AgInV2O6 (P4/mmm) by DFT-PBEsol -> DOS near E$_F$ (about ±0.2 eV) 0.389 states/eV per atom, spin polarization near E$_F$ -4.72 %
MoCd$_2$SiO$_6$ (Fm$\bar{3}$m) by DFT (LDA) -> DOS near E$_F$ (about ±0.2 eV) 0.437 states/eV per atom, spin polarization near E$_F$ 19.69 %, maximum local spin moment 0.805 Bohr magnetons
MoNbTi$_2$N$_4$ (P3m1), +1% uniaxial strain along [1-100], other dimensions held by DFT-PBE -> DOS near E$_F$ (about ±0.2 eV) 0.661 states/eV per atom, energy difference ΔE with respect to the unstrained lattice 1.368 meV/atom, applied uniaxial stress (σ > 0 for tension) 4.566 GPa
Nb$_4$P$_2$O (P$\bar{6}$m2) by DFT-r2SCAN -> DOS near E$_F$ (about ±0.2 eV) 0.438 states/eV per atom
Ti2TaWN4 (P3m1), -1.5% biaxial strain in the (0001) plane by DFT-PBE -> DOS near E$_F$ (about ±0.2 eV) 0.390 states/eV per atom
ordered Cd$_{0.5}$Hg$_{0.5}$O (P4/mmm) by DFT-PBE -> DOS near E$_F$ (about ±0.2 eV) 0.152 states/eV per atom, mean carrier speed at the Fermi energy 3.385 10⁵ m/s
Pt6GeSi2 (P31m), at 8 GPa by MS2 -> DOS near E$_F$ (about ±0.2 eV) 0.172 states/eV per atom
PdTe$_2$ (P6$_3$/mmc) by rev-vdW-DF2 -> DOS near E$_F$ (about ±0.2 eV) 0.490 states/eV per atom
GaMn (P2$_1$3) by DFT-PBEsol (remark: doubtful) -> DOS near E$_F$ (about ±0.2 eV) 0.891 states/eV per atom
VTaN$_2$ (Amm2), +1.6% biaxial strain in the (001) plane by DFT-r2SCAN -> DOS near E$_F$ (about ±0.2 eV) 0.072 states/eV per atom, energy difference ΔE with respect to the unstrained lattice 11.73 meV/atom, mean in-plane normal stress in the tension-positive convention 12.05 GPa
AlAgTe$_2$ (P$\bar{3}$m1) by rSCAN -> DOS near E$_F$ (about ±0.2 eV) 0.104 states/eV per atom
3R-NbS$_2$ by GFN1-xTB (tight binding) -> DOS near E$_F$ (about ±0.2 eV) 1.400 states/eV per atom, mean carrier speed at the Fermi energy 1.159 10⁵ m/s
Pt$_3$IrSi$_4$ (Pm), +2.4% biaxial strain in the (010) plane by DFT-r2SCAN -> DOS near E$_F$ (about ±0.2 eV) 0.228 states/eV per atom, energy difference ΔE with respect to the unstrained lattice 15.04 meV/atom, mean in-plane normal stress in the tension-positive convention 6.342 GPa
AuSb$_3$ (P4/mmm) by DFT-PBEsol (remark: doubtful) -> DOS near E$_F$ (about ±0.2 eV) 0.468 states/eV per atom, mean carrier speed at the Fermi energy 10.23 10⁵ m/s
ordered AlTe$_{0.5}$S$_{0.5}$ (R$\bar{3}$m) by SCAN -> DOS near E$_F$ (about ±0.2 eV) 0.448 states/eV per atom, mean carrier speed at the Fermi energy 7.496 10⁵ m/s
SnMgAs$_2$ (R3m), -4.5% uniaxial strain along [0001] by DFT-PBEsol (remark: doubtful) -> DOS near E$_F$ (about ±0.2 eV) 0.062 states/eV per atom